Relaxed structures from a DFT study of interstitial Ag at the Zn core of the 30° Shockley partial in ZnS (F-43m)

They can include metastable forms and reference structures, such as a clean host or a free molecule. Learned potentials proposed many of the starting structures, and made any amorphous part.

Carriers that the clean core traps (288 S and 288 Zn atoms, charge -1, net moment 1 μB), relaxed in r2SCAN:
576
Lattice="20.4859 -18.6917 0.9476 19.2474 18.6917 -1.1336 0 0 15.2456" pbc="T T T"
Zn 12.668 9.678 -0.46
Zn 25.903 9.764 -0.527
S 12.693 12.033 -0.456
S 25.896 12.074 -0.486
S 21.554 5.833 -0.369
Zn 17.109 6.578 -0.366
Zn 23.737 6.632 -0.428
S 17.1 8.92 -0.397
S 23.714 8.954 -0.443
Zn 19.302 9.708 -0.393
S 19.315 12.044 -0.371
Zn 14.909 12.799 -0.382
Zn 21.519 12.844 -0.4
Zn 21.618 3.503 -0.287
S 21.553 15.174 -0.332
Zn 17.178 15.936 -0.293
Zn 19.606 0.386 -0.102
Zn 12.993 0.327 -0.025
Zn 17.559 -2.728 0.088
Zn 24.196 -2.733 0.104
S 15.39 -3.519 0.166
S 28.753 -3.442 0.209
Zn 28.74 -5.815 0.303
S 13.265 -6.656 0.36
Zn 11.036 -2.733 0.391
Zn 8.857 -5.839 0.557
S 8.84 -3.542 0.642
S 35.444 -3.549 0.637
Zn 30.987 -2.716 0.571
Zn 4.517 -2.707 0.747
S 37.78 -0.414 0.766
Zn 35.608 0.379 0.817
S 4.584 -0.374 0.853
S 31.119 -0.374 0.882
Zn 2.424 0.411 0.921
Zn 9.138 0.307 0.964
S 35.748 2.709 0.998
Zn 4.835 3.517 1.098
S 9.326 2.675 1.221
Zn 31.428 3.578 1.152
S 31.443 5.886 1.197
S 29.229 2.869 1.349
Zn 7.123 6.595 1.253
S 11.561 5.761 1.413
Zn 27.022 6.688 1.352
S 27.01 8.995 1.367
Zn 24.813 12.869 1.432
Zn 11.574 3.373 1.462
S 18.242 5.821 1.546
S 24.853 5.852 1.472
Zn 13.766 6.544 1.492
Zn 20.434 6.606 1.536
S 13.777 8.902 1.453
S 20.413 8.938 1.511
Zn 15.983 9.682 1.506
Zn 22.609 9.736 1.469
S 16.008 12.027 1.524
S 22.611 12.062 1.498
Zn 18.217 12.817 1.539
S 16.119 2.706 1.603
S 22.738 2.719 1.625
Zn 18.304 3.484 1.627
Zn 24.903 3.528 1.555
S 18.262 15.155 1.607
Zn 20.475 15.96 1.583
S 27.221 -0.413 1.737
S 20.724 -0.399 1.817
Zn 16.313 0.372 1.814
Zn 22.892 0.392 1.791
S 14.168 -0.413 1.885
Zn 29.255 0.628 1.905
S 23.086 -15.944 2.032
S 18.686 -3.508 2.001
S 25.342 -3.502 2.028
Zn 20.869 -2.729 1.978
Zn 18.703 -15.177 2.07
S 18.764 -12.845 2.135
S 25.376 -12.827 2.119
Zn 20.97 -12.055 2.105
S 20.987 -9.719 2.122
Zn 23.193 -8.946 2.126
S 16.556 -6.621 2.149
S 23.182 -6.606 2.087
Zn 18.743 -5.835 2.089
Zn 25.388 -5.845 2.123
Zn 14.261 -2.731 2.068
Zn 27.548 -2.73 2.064
Zn 14.401 -12.051 2.224
S 27.624 -9.735 2.191
Zn 16.582 -8.941 2.171
S 29.851 -6.61 2.226
S 14.391 -9.738 2.256
Zn 29.838 -8.977 2.28
Zn 12.159 -5.871 2.273
S 12.125 -3.584 2.26
Zn 9.97 -8.937 2.398
S 9.954 -6.633 2.446
Zn 32.075 -5.879 2.391
S 32.12 -3.528 2.458
Zn 34.354 -2.77 2.549
S 5.58 -3.506 2.639
Zn 7.796 -2.695 2.568
S 34.516 -0.43 2.713
Zn 38.88 0.392 2.683
S 1.32 -0.392 2.819
S 7.835 -0.388 2.75
Zn 5.706 0.407 2.764
Zn 32.356 0.368 2.78
Zn 34.677 3.508 2.914
S 5.931 2.747 3.004
S 32.482 2.708 3.02
Zn 8.202 3.437 3.112
Zn 30.345 6.674 3.115
S 8.221 5.809 3.166
Zn 28.15 3.657 3.271
S 28.133 5.95 3.253
Zn 10.447 6.547 3.301
S 10.455 8.918 3.252
Zn 25.904 9.764 3.286
S 25.896 12.074 3.327
S 12.764 2.668 3.41
S 26.023 2.734 3.45
S 14.91 5.802 3.41
S 21.555 5.833 3.442
Zn 17.109 6.579 3.445
Zn 23.739 6.633 3.381
S 17.1 8.921 3.414
S 23.714 8.955 3.369
Zn 12.668 9.677 3.352
Zn 19.302 9.709 3.418
S 12.692 12.031 3.355
S 19.315 12.044 3.441
Zn 14.908 12.799 3.43
Zn 21.519 12.844 3.411
S 19.441 2.716 3.545
Zn 14.953 3.452 3.488
Zn 21.619 3.504 3.523
S 21.552 15.174 3.479
Zn 17.178 15.936 3.521
S 10.932 -0.541 3.7
S 17.444 -0.4 3.735
S 23.998 -0.401 3.718
Zn 19.609 0.387 3.711
Zn 26.154 0.398 3.66
Zn 12.992 0.327 3.787
Zn 21.997 -15.167 3.942
S 22.002 -3.503 3.896
Zn 17.56 -2.727 3.9
Zn 24.197 -2.732 3.914
S 19.782 -15.964 3.968
S 22.065 -12.828 4.008
Zn 17.677 -12.059 4.048
Zn 24.282 -12.054 4.024
S 24.306 -9.707 4.035
Zn 19.881 -8.943 4.028
S 19.862 -6.612 3.997
S 26.531 -6.59 4.039
Zn 22.059 -5.838 3.986
S 15.391 -3.518 3.978
S 28.763 -3.43 4.007
S 15.479 -12.858 4.116
S 17.683 -9.73 4.071
Zn 26.523 -8.947 4.087
Zn 15.441 -5.834 4.057
Zn 28.741 -5.804 4.11
Zn 13.288 -8.958 4.17
S 13.267 -6.654 4.171
Zn 11.036 -2.732 4.202
S 11.081 -9.711 4.29
Zn 8.857 -5.839 4.369
Zn 31.014 -2.76 4.366
S 8.84 -3.542 4.453
S 35.444 -3.549 4.455
Zn 29.255 0.625 4.538
Zn 4.517 -2.707 4.558
S 37.782 -0.414 4.584
Zn 35.608 0.376 4.637
S 4.584 -0.374 4.665
S 31.286 -0.437 4.709
Zn 2.423 0.411 4.733
Zn 9.137 0.307 4.776
S 35.748 2.709 4.809
Zn 4.835 3.518 4.909
Zn 31.449 3.58 4.932
S 9.326 2.676 5.033
S 31.45 5.887 5.001
S 29.259 2.858 5.149
Zn 7.123 6.595 5.064
S 11.561 5.761 5.224
Zn 27.022 6.691 5.172
S 27.01 8.996 5.185
Zn 24.813 12.869 5.244
Zn 11.574 3.373 5.273
Zn 24.904 3.531 5.337
S 24.853 5.854 5.284
Zn 13.766 6.544 5.304
Zn 20.434 6.607 5.345
S 13.776 8.902 5.266
S 20.413 8.939 5.322
Zn 15.983 9.681 5.317
Zn 22.609 9.736 5.28
S 16.008 12.027 5.336
S 22.611 12.062 5.31
S 16.119 2.707 5.415
S 22.74 2.722 5.436
Zn 18.303 3.485 5.438
S 18.241 5.822 5.357
Zn 18.217 12.816 5.351
S 18.263 15.155 5.42
Zn 20.475 15.961 5.395
S 20.727 -0.397 5.633
S 27.385 -0.349 5.566
Zn 16.313 0.373 5.625
Zn 22.893 0.396 5.607
S 14.168 -0.412 5.696
S 23.085 -15.943 5.844
S 18.688 -3.506 5.813
S 25.369 -3.477 5.833
Zn 20.871 -2.728 5.789
Zn 18.704 -15.176 5.881
S 18.766 -12.843 5.946
S 25.376 -12.827 5.931
Zn 20.972 -12.052 5.916
S 20.991 -9.715 5.933
Zn 23.197 -8.938 5.936
S 23.192 -6.595 5.898
Zn 18.745 -5.833 5.9
Zn 25.399 -5.826 5.931
Zn 14.261 -2.73 5.88
Zn 27.574 -2.682 5.856
Zn 14.406 -12.049 6.031
S 27.623 -9.734 6.002
Zn 16.584 -8.94 5.981
S 16.558 -6.619 5.96
S 29.85 -6.608 6.034
S 14.394 -9.736 6.066
Zn 29.838 -8.976 6.09
Zn 12.159 -5.87 6.084
S 12.126 -3.583 6.072
Zn 9.971 -8.935 6.209
Zn 32.077 -5.89 6.207
S 9.955 -6.632 6.258
S 32.122 -3.539 6.282
Zn 34.352 -2.769 6.365
Zn 7.795 -2.694 6.38
S 5.58 -3.506 6.451
S 34.512 -0.426 6.544
Zn 38.882 0.392 6.497
S 1.321 -0.392 6.632
S 7.835 -0.388 6.562
Zn 5.706 0.408 6.576
Zn 32.365 0.421 6.603
Zn 34.692 3.517 6.725
S 5.931 2.748 6.815
S 32.488 2.736 6.832
Zn 8.202 3.438 6.923
Zn 30.347 6.667 6.916
Zn 28.139 3.615 7.043
S 8.221 5.809 6.978
S 28.142 5.915 7.06
Zn 10.447 6.547 7.113
S 10.455 8.919 7.062
Zn 25.903 9.765 7.1
S 25.896 12.075 7.139
S 12.764 2.668 7.221
S 14.909 5.803 7.221
Zn 23.737 6.633 7.19
S 17.1 8.921 7.226
S 23.713 8.956 7.18
Zn 12.668 9.675 7.165
Zn 19.301 9.709 7.229
S 12.694 12.03 7.172
Zn 14.909 12.798 7.243
Zn 21.519 12.844 7.223
S 26.012 2.748 7.258
Zn 14.952 3.453 7.299
Zn 21.618 3.507 7.33
S 21.554 5.835 7.254
Zn 17.108 6.579 7.256
S 19.315 12.045 7.253
S 21.552 15.175 7.291
Zn 17.179 15.935 7.334
Zn 26.188 0.434 7.417
S 19.441 2.717 7.356
S 10.932 -0.541 7.511
S 17.444 -0.4 7.546
S 24.039 -0.393 7.518
Zn 19.607 0.388 7.523
Zn 12.992 0.328 7.597
S 22.014 -3.496 7.706
Zn 17.56 -2.726 7.711
Zn 24.21 -2.728 7.716
S 19.782 -15.963 7.781
Zn 21.998 -15.167 7.753
S 22.065 -12.827 7.819
Zn 24.282 -12.053 7.835
S 24.306 -9.706 7.846
Zn 19.884 -8.94 7.839
S 19.867 -6.607 7.807
S 26.529 -6.588 7.85
Zn 22.064 -5.833 7.796
S 15.391 -3.518 7.79
S 28.753 -3.433 7.817
S 15.482 -12.851 7.928
Zn 17.681 -12.054 7.859
S 17.686 -9.726 7.882
Zn 26.523 -8.946 7.898
Zn 15.44 -5.834 7.868
Zn 28.74 -5.811 7.919
Zn 13.287 -8.96 7.98
S 13.266 -6.655 7.982
Zn 11.035 -2.732 8.013
S 11.08 -9.717 8.1
Zn 8.857 -5.839 8.181
Zn 30.991 -2.774 8.173
S 8.84 -3.542 8.265
S 35.445 -3.549 8.268
Zn 4.517 -2.707 8.37
S 37.784 -0.415 8.399
S 4.584 -0.373 8.477
S 31.2 -0.409 8.484
Zn 2.423 0.411 8.546
Zn 35.615 0.381 8.455
Zn 9.137 0.308 8.587
S 35.75 2.711 8.624
Zn 4.835 3.518 8.72
Zn 31.467 3.593 8.747
S 9.326 2.676 8.844
S 31.446 5.892 8.814
Zn 29.256 0.623 8.892
Zn 7.123 6.596 8.875
S 29.254 2.868 8.963
S 11.561 5.762 9.036
Zn 27.026 6.68 8.973
S 27.012 8.987 8.993
Zn 11.574 3.373 9.085
S 24.853 5.856 9.094
Zn 13.766 6.544 9.116
S 13.777 8.903 9.079
S 20.412 8.939 9.133
Zn 15.983 9.681 9.13
Zn 22.608 9.737 9.091
S 16.008 12.027 9.149
S 22.611 12.062 9.121
Zn 24.812 12.87 9.056
S 16.118 2.707 9.225
S 22.737 2.721 9.244
Zn 18.301 3.486 9.248
Zn 24.894 3.537 9.154
S 18.24 5.823 9.168
Zn 20.432 6.607 9.157
Zn 18.217 12.816 9.163
S 18.262 15.154 9.233
Zn 20.475 15.96 9.208
S 20.736 -0.396 9.438
S 27.319 -0.384 9.394
Zn 16.311 0.373 9.435
Zn 22.905 0.395 9.404
S 14.166 -0.413 9.507
S 18.691 -3.505 9.623
S 25.361 -3.484 9.648
Zn 20.875 -2.727 9.598
S 23.085 -15.943 9.656
Zn 18.707 -15.175 9.694
S 25.376 -12.826 9.742
Zn 20.972 -12.052 9.728
S 20.99 -9.715 9.745
Zn 23.196 -8.939 9.748
S 23.189 -6.597 9.709
Zn 18.746 -5.832 9.711
Zn 25.396 -5.835 9.744
Zn 14.26 -2.731 9.691
Zn 27.573 -2.74 9.687
S 18.766 -12.842 9.759
Zn 14.407 -12.046 9.842
S 27.623 -9.733 9.813
Zn 16.585 -8.939 9.792
S 16.558 -6.618 9.771
S 29.849 -6.606 9.846
S 14.393 -9.735 9.877
Zn 29.838 -8.976 9.901
Zn 12.159 -5.872 9.895
S 12.125 -3.585 9.883
Zn 9.971 -8.939 10.019
Zn 32.074 -5.882 10.018
S 9.954 -6.635 10.069
S 32.112 -3.524 10.089
Zn 34.349 -2.771 10.175
Zn 7.796 -2.694 10.191
S 5.58 -3.505 10.262
S 34.486 -0.424 10.347
Zn 38.881 0.392 10.313
S 1.32 -0.392 10.445
S 7.836 -0.388 10.373
Zn 5.707 0.408 10.387
Zn 32.347 0.421 10.411
Zn 34.691 3.517 10.539
S 5.932 2.748 10.626
S 32.479 2.734 10.646
Zn 8.203 3.438 10.735
Zn 30.348 6.67 10.735
S 8.221 5.81 10.789
Zn 28.123 3.626 10.882
S 28.141 5.918 10.872
Zn 10.447 6.548 10.924
S 10.455 8.92 10.874
Zn 25.904 9.762 10.907
S 25.897 12.072 10.949
S 12.764 2.667 11.032
S 14.91 5.802 11.033
Zn 23.735 6.635 11.002
S 17.101 8.92 11.038
S 23.713 8.957 10.991
Zn 12.667 9.681 10.977
Zn 19.302 9.708 11.041
S 12.69 12.038 10.983
Zn 21.52 12.843 11.034
S 26.004 2.745 11.07
Zn 14.953 3.452 11.111
Zn 21.613 3.506 11.141
S 21.553 5.835 11.064
Zn 17.108 6.578 11.068
S 19.316 12.043 11.064
Zn 14.907 12.8 11.054
S 21.554 15.174 11.102
Zn 17.175 15.937 11.145
S 19.438 2.716 11.165
S 10.932 -0.542 11.323
S 24.019 -0.4 11.331
Zn 19.606 0.387 11.327
Zn 26.156 0.436 11.274
S 17.443 -0.401 11.354
Zn 12.992 0.327 11.409
S 22.008 -3.499 11.518
Zn 17.56 -2.727 11.521
Zn 24.204 -2.735 11.535
S 19.782 -15.963 11.594
Zn 21.998 -15.167 11.566
S 22.064 -12.828 11.631
Zn 24.282 -12.054 11.647
S 19.864 -6.609 11.619
Zn 22.061 -5.836 11.609
S 15.391 -3.518 11.6
S 28.751 -3.441 11.642
S 15.478 -12.852 11.74
Zn 17.679 -12.055 11.671
S 17.684 -9.728 11.694
S 24.305 -9.707 11.658
Zn 19.882 -8.942 11.651
Zn 26.522 -8.949 11.71
S 26.527 -6.59 11.663
Zn 15.44 -5.835 11.679
Zn 28.74 -5.821 11.736
Zn 13.286 -8.959 11.792
S 13.265 -6.655 11.793
Zn 11.035 -2.733 11.825
S 11.079 -9.716 11.912
Zn 8.857 -5.84 11.992
Zn 30.989 -2.769 11.995
S 8.84 -3.543 12.076
S 35.439 -3.545 12.079
Zn 4.518 -2.706 12.181
S 37.767 -0.413 12.208
S 4.586 -0.373 12.288
S 31.181 -0.402 12.297
Zn 35.593 0.38 12.268
Zn 9.138 0.307 12.398
Zn 2.426 0.411 12.356
S 35.743 2.71 12.437
Zn 4.836 3.517 12.532
Zn 31.463 3.59 12.574
S 31.443 5.89 12.629
S 9.326 2.676 12.655
Zn 7.124 6.595 12.687
Zn 29.248 0.624 12.791
S 29.247 2.87 12.783
S 11.561 5.762 12.847
Zn 27.023 6.682 12.79
S 27.011 8.988 12.803
Zn 11.574 3.373 12.896
S 24.85 5.857 12.904
Zn 13.766 6.544 12.927
S 13.777 8.903 12.888
S 20.413 8.938 12.945
Zn 15.984 9.681 12.94
Zn 22.608 9.736 12.903
S 22.611 12.061 12.932
Zn 24.812 12.869 12.865
S 16.119 2.706 13.037
Zn 24.886 3.539 12.974
S 18.242 5.821 12.98
Zn 20.433 6.606 12.969
S 16.009 12.027 12.958
Zn 18.217 12.816 12.973
S 18.264 15.154 13.041
Zn 20.476 15.96 13.017
S 22.73 2.72 13.053
Zn 18.303 3.484 13.061
S 20.721 -0.4 13.246
S 27.301 -0.391 13.206
Zn 16.313 0.372 13.247
Zn 22.884 0.394 13.218
S 14.167 -0.413 13.318
S 18.686 -3.507 13.434
Zn 20.869 -2.73 13.411
S 23.086 -15.943 13.467
Zn 18.702 -15.176 13.506
Zn 20.97 -12.054 13.54
S 23.187 -6.6 13.521
Zn 18.743 -5.835 13.522
S 25.355 -3.488 13.463
Zn 14.26 -2.731 13.502
Zn 27.567 -2.745 13.515
S 18.763 -12.844 13.57
S 25.377 -12.827 13.553
S 20.988 -9.717 13.556
S 27.624 -9.735 13.624
Zn 16.582 -8.94 13.604
Zn 23.194 -8.942 13.56
S 16.556 -6.62 13.583
Zn 25.393 -5.838 13.559
Zn 14.404 -12.047 13.657
S 14.391 -9.737 13.689
Zn 29.839 -8.978 13.714
S 29.849 -6.609 13.661
Zn 12.159 -5.872 13.707
S 12.125 -3.585 13.694
Zn 9.97 -8.939 13.833
Zn 32.071 -5.873 13.833
S 9.954 -6.635 13.88
S 32.104 -3.516 13.909
Zn 34.341 -2.766 13.988
Zn 7.796 -2.695 14.002
S 5.58 -3.506 14.073
Zn 38.882 0.392 14.116
S 7.836 -0.388 14.185
S 34.466 -0.421 14.159
Zn 5.707 0.408 14.199
S 1.321 -0.392 14.252
Zn 32.315 0.416 14.268
S 5.932 2.748 14.438
Zn 34.68 3.515 14.354
S 32.473 2.735 14.467
Zn 8.203 3.437 14.547
S 8.221 5.809 14.6
Zn 30.342 6.666 14.555
Zn 28.12 3.618 14.717
S 28.135 5.918 14.682
Zn 10.447 6.547 14.736
S 10.455 8.918 14.686
S 12.764 2.667 14.844
S 14.91 5.802 14.844
S 25.994 2.745 14.877
Zn 14.954 3.452 14.922
S 19.441 2.715 14.979
S 10.933 -0.542 15.134
S 23.995 -0.401 15.134
Zn 26.14 0.435 15.083
S 17.442 -0.401 15.167
S 22.001 -3.503 15.329
S 19.782 -15.964 15.403
Zn 21.998 -15.167 15.376
S 22.064 -12.829 15.442
S 19.861 -6.612 15.43
Zn 22.058 -5.838 15.421
Zn 17.677 -12.057 15.483
Zn 24.281 -12.056 15.458
S 17.682 -9.729 15.505
S 24.305 -9.709 15.469
Zn 26.522 -8.951 15.521
Zn 19.88 -8.944 15.463
S 26.527 -6.593 15.475
Zn 15.439 -5.836 15.492
S 15.476 -12.853 15.552
Zn 13.285 -8.961 15.606
S 11.078 -9.718 15.725
